| compound | case | theory | remark | result |
|---|---|---|---|---|
| Mo(110), with half a layer of O in threefold hollows (2×1) | C atom (in CH3O; bonded to 3 H and O) of reacted SiMe3(OMe) (split into C3H9Si (on O) and CH3O (on Mo)), coverage 0.89 per nm² | r2SCAN ΔSCF on r2SCAN+rVV10 geometries | not checked against measurements; other products may be lower | core-level C 1s binding-energy shift (relative to C bonded to 3 H and O in gaseous SiMe3(OMe), after adding the adsorbate-free surface's work function) -0.86 eV; initial-state part of the C 1s shift (relative to C bonded to 3 H and O in gaseous SiMe3(OMe), after adding the adsorbate-free surface's work function) 1.52 eV; final-state (screening) part of the C 1s shift (relative to C bonded to 3 H and O in gaseous SiMe3(OMe), after adding the adsorbate-free surface's work function) -2.38 eV |
| In-Ga-Zn oxide (amorphous, 1:3:2 metal atomic ratio) | O atom (neighbours Zn at 1.96 Å (which has 5 O), Zn at 2.05 Å (5 O), Zn at 2.05 Å (5 O), In at 2.11 Å (6 O)), no defects, quench #3, broadening = 1 eV, energy calibrated to expt. ZnO peak | r2SCAN with a full core hole | such values missed their lab check; a learned potential made the glass | O K-edge XANES onset energy at σ = 0.25 Mb 531.94 eV; normalized first moment of the O K-edge XAS spectrum over 528–548 eV 538.66 eV; 1st peak energy in O K-XANES (of 3 peaks) 534.0 eV; hν at the 2nd of 3 O K-edge absorption maxima 537.8 eV; position of the 3rd of 3 oxygen K-edge X-ray absorption peaks 540.3 eV |
| second transition state in the aqueous cleavage of the Si-O bond of Si(OH)3-OSi(OH)3 (a cluster model of SiO2) by acid hydrolysis with H3O⁺ | 2 further explicit waters, etchant at 1 mol/L, associative path; at this point: Si-O breaks and H transfer | ωB97M-V/SMD//B3LYP-D4 | - | Si–O(leaving group) Wiberg bond index 0.23; IAO net charge q(Si) of the central atom 1.92 e; partial charge on the leaving oxygen from intrinsic atomic orbital analysis -0.87 e |
| Mo/N-terminated β-Mo₂N(001) with adsorbed MoOBr₃ | - | rev-vdW-DF2 | this method missed its lab check | E_ads (negative if bound) -5.67 eV; ΔE_form (ref. Mo(s), HBr(g), H₂O(g), H₂(g)) -6.35 eV |
| transition state in the aqueous cleavage of the Si-Si bond of SiH2(OH)-SiH2CH3 (a cluster model of carbon-doped silicon) by water | 3 further explicit waters, in pure water, direct path with no adduct; at this point: Si-O forms, Si-Si breaks and 4 H transfers | ωB97M-V/SMD//B3LYP-D4 | - | Wiberg bond index (WBI) for the Si-Si bond to the departing group 0.24; IAO net charge q(Si) of the central atom 1.31 e; partial charge on the leaving silicon from intrinsic atomic orbital analysis 0.02 e; Wiberg bond index of the forming Si–O bond 0.64 |
| single Ta adatom on Si(111), with one CH3 on each top Si atom | adsorption only, no surface reaction | rev-vdW-DF2 | the same calculation in r2SCAN+rVV10 missed its lab check; may include a change of the surface itself; rests on an intact structure that is metastable against reacting with the surface; a lower structure may have been missed | −E_ads, relative to the free atom (positive for stable adsorption) 0.19 eV |
| the reaction HCOOH* → CHOH* + O* on Ru(0001) precovered with 9.8 CO per nm² | 1.02 nm² cell | RPBE//rev-vdW-DF2 | - | barrier height from the adsorbed reactant to the transition state 1.88 eV; reverse activation energy relative to the separately adsorbed products 1.36 eV; transition-state destabilisation relative to the clean surface, both energies referenced to the gas (positive = less stable) 1.08 eV |
| t-phase HfO₂ (space group P42/nmc) with 9.38 cation% Si | zero external stress, random alloy modelled by one Hf₂₉Si₃O₆₄ SQS | GGA-PBEsol | not checked against measurements; the tetragonal cell is distorted, and is tetragonal only on average | direction-averaged optical permittivity 4.98 |
| a shorted capacitor of wurtzite GaN (0001) between Hf-ended HfN(111) electrodes | 8 cation planes thick, rock-salt HfN strained to fit the film, single domain | PBEsol on r2SCAN+rVV10 geometries | the same calculation in HSE06 missed its lab check; an interface reacted; a band edge is near the Fermi level in r2SCAN+rVV10, so carriers may spill into the film; in GaN, electron barriers came out too high and hole barriers too low | conduction-band offset from the electrode Fermi level (P away from the interface) 0.99 eV; electron Schottky barrier height with polarization pointing toward the interface -0.12 eV; p-type SBH (polarization away from the interface) 0.94 eV; depth of the valence-band maximum below the electrode Fermi level (P toward the interface) 2.06 eV |
| C diffusion along the coincidence interface of Rh(111) with O-terminated α-quartz SiO2(0001) | 13:4 surface unit cells, twist angle 13.9°, in-plane strain in SiO₂ of -1.5% and -1.5% | GGA-PBEsol | the same calculation in r2SCAN missed its lab check; an idealized interface | diffusion barrier of interstitial C along [1̄01] 1.24 eV; diffusion barrier of interstitial C along [12̄1] 1.24 eV |
| vacuum-separated Hf₀.₅Zr₀.₅O₂ (010) slab containing 8 cation planes and constructed from the nonpolar orthorhombic structure (space group Pbcn) | Miller indices referred to a 4.9 × 5.7 × 5.2 Å cell, alternating Hf and Zr planes, clean surface | LDA on r2SCAN+rVV10 geometries | not checked against measurements | specific surface energy (mean of both faces) 1.53 J/m^2; ΔE_tot w.r.t. the bulk P21/c phase 501.8 meV per cation; E(parent bulk) − E(monoclinic P21/c bulk) 194.4 meV per cation; absolute difference in E_vac between the top and bottom surfaces 0.42 eV |
| the gas-phase dissociation PtMe → Pt + CH3 | - | CCSD(T)//ωB97X-D3(BJ) | not checked against measurements; a ground state's spin is unsure | bond dissociation energy D_0 2.97 eV |